Computed values

GGA-PBEsol gives N on O's site in bixbyite In2O3 [Ia-3] (charge -1) a distance from N to In (the nearest In) of 2.10 Å, a stretching force constant between N and In (the nearest In) of 9.6 eV/Å², a distance from N to In (the 2nd to 3rd nearest In) of 2.14 Å, a stretching force constant between N and In (the 2nd to 3rd nearest In) of 7.5 eV/Å², a distance from N to In (the 4th nearest In) of 2.16 Å and a stretching force constant between N and In (the 4th nearest In) of 6.9 eV/Å².